DFT results

Q: What does r2SCAN meta-GGA give for GaHfF7 in Cmme?
A: The formation energy is -3.52 eV/atom.